Calculated properties

With r2SCAN+U, we obtain for Mg2MnMoO6 in P1 a site-resolved magnetic moment (Mn) of 3.40 μ_B and a site-resolved magnetic moment (Mo) of 0.53 μ_B. Calculations on orthorhombic Ca2GeAs2 in Cmc2_1 with r2SCAN yield an electron DOS mass m_de of 0.96 m_e, an effective density of states at the conduction band edge at room temperature of 2.3e+19 per cm³, a spacing of the two lowest CBs of 0.00 eV, an effective mass (holes) of 0.29 m_e, a hole DOS mass m_dh of 0.50 m_e and an effective density of states for holes at room temperature of 8.9e+18 per cm³. With r2SCAN, we obtain for tetragonal Ru2TaSn in I4/mmm a maximum local spin magnetic moment μ_spin within a sphere of 0.57 μ_B. With r2SCAN+rVV10, we obtain for C32H24N2O8Rh2 in C2/m a V/N of 11.5 A^3/atom.